Simulation summary

GeWO₄ (C2/m)
functional: HSE06
theoretical E_g^dir: 1.59 eV

Zn3In2VO8F (Cmc21)
functional: HSE06
theoretical E_g^dir: 3.54 eV
volumetric mass density: 5.89 g/cm³

TlPb2InSe4 (Cmmm)
functional: HSE06
theoretical E_g^dir: 1.09 eV

CoRu₃Sb₉Te₃ (R3)
functional: r2SCAN
theoretical E_g^dir: 0.43 eV

Sn₄O₇ (P4₂/m)
functional: r2SCANh
theoretical E_g^dir: 1.81 eV
volumetric mass density: 6.70 g/cm³

Gd₂W₃O₁₂ (gadolinium tungstate) (P2₁3)
functional: HSE06
theoretical E_g^dir: 6.32 eV
volumetric mass density: 4.43 g/cm³
energy above the lowest-energy combination of other phases: -49 meV per atom
measured: Gd2W3O12 (C2/c): density = 7470 kg/m³

K₂S₂O₆ (potassium dithionate) (P321)
functional: HSE06
theoretical E_g^dir: 7.04 eV

HgZn₅Se₃S₃ (Pmm2)
functional: r2SCAN
theoretical E_g^dir: 1.16 eV